Computed values

Formula  Symmetry  Case  Functional  Remark  Conduction-band effective mass [m_0]
Pb₆S₅Te  C2/m, No. 12  -  DFT (r2SCAN)  doubtful  0.17
BeZnGe₂As₄  I-4, No. 82  -  WC  -  0.20
Cs₂KIrF₆  Fm-3m, No. 225  -  DFT (r2SCAN)  -  1.83
MgLi₂SiSeS₃  Cm, No. 8  -  DFT-PBEsol  doubtful  0.40
Hf₂ZrS₄Se₂  C2, No. 5  sheet, 3 layers thick  rVV10  doubtful  0.46
HfTiSnS₆  R3, No. 146  sheet, 2 layers thick  DFT (LDA)  -  0.52
MnTa₂F₁₂  P-1, No. 2  -  SOGGA  doubtful  3.07
Cd₂HgSSeTe  C2, No. 5  -  MS2  doubtful: the gap is so narrow that the bands may be inverted  0.04
TlSe-type KInS₂  -  -  MGGAC  -  0.34
Sr₂CaGa₂P₄  P1, No. 1  -  r²SCAN+D3(BJ)  -  0.42
CsNaTlSb  R3m  -  DFT-PBEsol  doubtful  0.29
Mg₅STeSe₃  Cm, No. 8  -  TASK  -  0.42